First-principles data

Crystal & Symmetry & System & Method & Remark & Result \\
\hline
TaSi & P63/mmc & at 1.5 GPa & DFT (PBEsol) & doubtful & Fermi-surface average of v$_{F}$ 3.900 10⁵ m/s \\
AgCuF$_{2}$ & P4/mmm & - & PBE+D3(BJ) & - & Fermi-surface average of v$_{F}$ 1.743 10⁵ m/s \\
TlGaTe$_{2}$ (thallium gallium telluride) & R-3m & - & DFT (PBEsol) & doubtful & Fermi-surface average of v$_{F}$ 6.907 10⁵ m/s \\
AlCu$_{3}$ & Pmm2 & - & rSCAN & doubtful & Fermi-surface average of v$_{F}$ 9.664 10⁵ m/s \\
CsCl-type CaPd & - & - & RPBE & doubtful & Fermi-surface average of v$_{F}$ 6.700 10⁵ m/s \\
1T-titanium diselenide & P-3m1 & -1% (0001) biaxial strain & rev-vdW-DF2 & - & Fermi-surface average of v$_{F}$ 3.965 10⁵ m/s; strain energy E$_{s}$ 2.105 meV/atom; average in-plane stress (σ$_{xx}$ + σ$_{yy}$)/2 (tensile > 0) -1.335 GPa \\
Co$_{2}$BeGa & Fm-3m & - & DFT (PBE) & - & Fermi-surface average of v$_{F}$ 4.622 10⁵ m/s \\
Cu3In & P-3m1 & on the lattice of Ag3In & vdW-DF & doubtful & Fermi-surface average of v$_{F}$ 8.931 10⁵ m/s \\
ordered Ta$_{0.5}$Nb$_{0.5}$P & P-6m2 & - & DFT (PBE) & doubtful & Fermi-surface average of v$_{F}$ 3.161 10⁵ m/s \\
γ′-TiCo$_{3}$ & - & - & PW91 & doubtful & Fermi-surface average of v$_{F}$ 2.372 10⁵ m/s \\
InBi (indium bismuthide) & P4/nmm & +1% (001) biaxial strain & DFT (PBE) & doubtful: the k-mesh, or the interpolation on it, may be too coarse & Fermi-surface average of v$_{F}$ 6.186 10⁵ m/s \\
LuPd3 & Pm-3m & - & revPBE & - & Fermi-surface average of v$_{F}$ 4.164 10⁵ m/s \\